{"compound": "Ge1 Hf1 In2 O7", "space_group": "No. 8", "method": "PBEsol", "mean distance between the hafnium site and the 4 closest atoms [Å]": 1.966}
{"compound": "HfGe3Si2N8", "space_group": "Pm", "method": "PBEsol", "mean distance between the hafnium site and the 4 closest atoms [Å]": 1.991}
{"compound": "Ge1 Hf5 N8", "space_group": "No. 6", "method": "PBEsol", "mean distance between the hafnium site and the 4 closest atoms [Å]": 2.052}
{"compound": "Hf3 N8 Si3", "space_group": "No. 6", "method": "PBEsol", "mean distance between the hafnium site and the 4 closest atoms [Å]": 2.025}
{"compound": "Ge5 Hf1 N8", "space_group": "No. 6", "method": "PBEsol", "mean distance between the hafnium site and the 4 closest atoms [Å]": 2.003}
{"compound": "Ge1 Hf1 N4 Si1", "space_group": "No. 6", "method": "PBE", "mean distance between the hafnium site and the 4 closest atoms [Å]": 2.021}